Calculated properties

Within DFT-PBEsol, WV$_3$ (space group Fm-3m) is found to have an average volume per atom of 13.6 Å³/atom. Within DFT-HSE06, LaCaAsTe (space group R3m) is found to have a calculated bandgap energy of 1.32 eV. Within DFT-HSE06, CdCN2 (space group I-42d) (-0.75% biaxial strain in the (100) plane) (remark: without LO-TO splitting) is found to have a highest Γ-point phonon frequency of 2103 cm-1. Within optB88-vdW, CuRhLaCa (space group Amm2) is found to have a density of states within about 0.2 eV of the Fermi energy of 0.615 states/eV per atom and a mean carrier speed at the Fermi energy of 3.972 10⁵ m/s.